First-principles data

PBE+D3(BJ) run on ordered In0.5Ga0.5N (P3m1), neutral nitrogen vacancy (site 4 of 8), 48-atom cell, chemical potentials of the pure elements (remark: doubtful: it includes the strain energy of another functional's geometry) finished: E_form = 1.40 eV
GGA-PBE run on δ-tungsten mononitride (P-6m2), tantalum dopant on a tungsten site, substituted fraction x = 1/18 finished: electronic density of states near the Fermi level (within about 0.4 eV) = 0.519 states/eV per atom